Computed values

At the DFT-PBE level, K3B6O10Br [R3m, No. 160] shows a density of 2.57 g/cm³ and a cohesive energy of 5.99 eV/atom.

At the DFT-PBE level, Ta2CoB2 [P4/mbm] (no spin) shows a density of 13.15 g/cm³, a cohesive energy of 7.40 eV/atom and a states at Fermi level of 0.92 per eV per atom.

According to DFT (r2SCAN), TiCu3NaSe4 [P-43m, No. 215] has a density of 4.77 g/cm³, an energy above competing phases of 0 meV/atom and a cohesive energy of 3.86 eV/atom.

At the DFT (r2SCAN) level, Mn3TeS2 [Cmcm, No. 63] shows a density of 5.04 g/cm³, an energy above competing phases of 84 meV/atom and a cohesive energy of 3.84 eV/atom.

According to DFT (r2SCAN), GdSi3 [Pm-3m, No. 221] has a density of 5.63 g/cm³, an energy above competing phases of 345 meV/atom, a cohesive energy of 4.62 eV/atom and a states at Fermi level of 0.50 per eV per atom.

At the r2SCAN+U level, TcVPb2O6 [P4/mbm, No. 127] shows a density of 8.97 g/cm³ and an energy above competing phases of 42 meV/atom.

According to DFT (r2SCAN), LuPaRh2 [P21/m] has a density of 12.29 g/cm³, an energy above competing phases of -20 meV/atom, a cohesive energy of 6.32 eV/atom and a states at Fermi level of 0.66 per eV per atom.

At the DFT (r2SCAN) level, ScMnP [P63mc] shows a density of 4.60 g/cm³, an energy above competing phases of 318 meV/atom, a cohesive energy of 4.36 eV/atom and a states at Fermi level of 0.30 per eV per atom.

At the r2SCAN+rVV10 level, Zr2SbSe5I [C2/m, No. 12] shows a density of 5.34 g/cm³, an energy above competing phases of 27 meV/atom and a cohesive energy of 4.44 eV/atom.

According to r2SCAN+D4, NO2 [Cm] has a density of 1.99 g/cm³. As measured, NO2 (solid, Im-3) has a density of 1.979 g/cm³ (78 K).

At the DFT (r2SCAN) level, barytocalcite barium calcium carbonate shows a density of 3.70 g/cm³, an energy above competing phases of -3 meV/atom and a cohesive energy of 6.08 eV/atom. In experiments on it, the density is 3.66 g/cm³ (barytocalcite, measured specific gravity, natural mineral).

According to DFT (r2SCAN), Mn2YBaO5 [P4/mmm, No. 123] has a density of 5.98 g/cm³, an energy above competing phases of -27 meV/atom, a cohesive energy of 5.80 eV/atom and a states at Fermi level of 0.08 per eV per atom.

According to DFT (r2SCAN), YLiGe [P-62m, No. 189] (no spin) has a density of 4.56 g/cm³, a cohesive energy of 4.01 eV/atom and a states at Fermi level of 0.04 per eV per atom.

According to DFT (r2SCAN), SrAlSbTe4 [Pmma] has a density of 4.84 g/cm³ and a cohesive energy of 3.15 eV/atom.

At the DFT (r2SCAN) level, Ni12Lu2P7 [P-6, No. 174] shows a density of 8.39 g/cm³, an energy above competing phases of -8 meV/atom, a cohesive energy of 5.00 eV/atom and a states at Fermi level of 0.47 per eV per atom.

According to DFT (r2SCAN), CrCuKF6 [I-4m2, No. 119] has a density of 3.64 g/cm³ and a cohesive energy of 4.18 eV/atom.

At the DFT (r2SCAN) level, EuCuAs [I41md] shows a density of 7.66 g/cm³, an energy above competing phases of 30 meV/atom, a cohesive energy of 3.93 eV/atom and a states at Fermi level of 0.63 per eV per atom.

At the DFT (r2SCAN) level, Zn2Au4Mn2Cs [C2/m, No. 12] shows a density of 9.68 g/cm³, a cohesive energy of 2.90 eV/atom and a states at Fermi level of 0.31 per eV per atom.

At the DFT (r2SCAN) level, rubidium hydrogen sulfide (RbHS) [P4/nmm, No. 129] shows a density of 2.77 g/cm³, an energy above competing phases of 25 meV/atom and a cohesive energy of 2.89 eV/atom.

According to DFT (r2SCAN), In2Mg5 [Ibam, No. 72] has a density of 3.64 g/cm³, an energy above competing phases of -1 meV/atom, a cohesive energy of 2.03 eV/atom and a states at Fermi level of 0.34 per eV per atom.

According to DFT-PBE, lithium aluminum oxide (LiAlO2) [R3m, No. 160] has a density of 3.28 g/cm³, an energy above competing phases of 45 meV/atom and a cohesive energy of 5.50 eV/atom. Experimentally, LiAlO2 (γ-NaAlO2 type, P41212) has a density of 2.56 g/cm³.

According to r2SCAN+U, RuMnSrNaO6 [P1, No. 1] has a density of 5.48 g/cm³ and a states at Fermi level of 0.028 per eV per atom.

According to r2SCAN+rVV10, PtIBr [P-1, No. 2] has a density of 7.69 g/cm³ and a cohesive energy of 3.20 eV/atom.

According to r2SCAN+rVV10, Cr2OF5 [Fdd2, No. 43] has a density of 3.55 g/cm³, an energy above competing phases of 125 meV/atom and a cohesive energy of 4.62 eV/atom.